Simulation summary

When a Ru atom (bonded to 8 C) of intact adsorbed RuCpEt(CO)2 on bare Ru(0001) (coverage 0.99 per nm²) is calculated with r2SCAN on r2SCAN+rVV10 geometries (remark: at best metastable, as a reacted form is lower), the Q_Bader of Ru (ground state) is 0.64 e, the Q_Bader of Ru (final state, incl. core-hole charge) is 0.27 e and the extra electrons in the adsorbate's Bader volumes with the core hole relative to the ground state (overestimate of charge transfer) is 0.97.